{"formula": "hexagonal LiMg₄Os₂H₁₃", "sg": "P6₃/mmc, #194", "case": "V_Mg defect, 4e site (0, 0, 0.15), in equilibrium with the decomposition products of the host", "xc": "r²SCAN with HSE06 band edges", "remark": "further charges may be stable", "formation energy E_f of the defect with charge +2 for a Fermi level at the top of the valence band [eV]": -0.63, "formation energy E_f of the defect with charge +1 for a Fermi level at the top of the valence band [eV]": 1.23, "formation energy E_f of the defect with charge 0 for a Fermi level at the top of the valence band [eV]": 2.56, "formation energy E_f of the defect with charge -2 for a Fermi level at the top of the valence band [eV]": 7.86}